First-principles data

When the (111) surface of vacancy-ordered double perovskite Rb2TiBr6 (top layer RbBr3, then Ti, from the bulk band edges) is calculated with HSE06 hybrid DFT, the E_vac − E_CBM is 4.14 eV.